DFT results

We ran LDA on Ag2PdSn [Pmmn] (remark: doubtful: it includes the strain energy of another functional's geometry) and found that its ΔHf is -0.18 eV/atom.
We ran GGA-PBEsol on a carbon dopant on a nitrogen site (next to 4 Ga) in AlAsGa2N2 [P3m1, no. 156] (sublattice concentration 1/8) and found that its energy of substitution is 1.03 eV.
We ran GGA-PBEsol on a GeO4Si(0 0 1) slab [P2_1, no. 4] (7.0 Å thick film) and found that its γ_surf is 1.58 J/m2.
We ran r²SCAN on a germanium dopant on an aluminum site in AlAs4Ga3 [Amm2, no. 38] (sublattice concentration 1/4) (remark: doubtful: it includes the strain energy of another functional's geometry) and found that its energy of substitution is 2.02 eV.
When neutral tantalum on the niobium site in NbTaTe8 [P422, no. 89] (40 atoms per supercell) is calculated with GGA-PBEsol, the average outward displacement of the defect's nearest neighbors is -0.001 Å and the largest displacement of a host atom is 0.054 Å.
When Pb3Zr2TiO9 [P3m1] is calculated with GGA-PBEsol, the ΔHf is -2.51 eV/atom.
We ran SevenNet-l3i5 (machine-learned potential) on the neutral oxygen self-interstitial in MgO8P2Si [Amm2, no. 38] (24-site supercell, all Δμ = 0 relative to the elemental phases) and found that its E_form is 2.31 eV.
We ran MACE-MPA-0 (machine-learned potential) on Ba2O6SnZr [P4/mmm, no. 123] and found that its ΔHf is -2.86 eV/atom.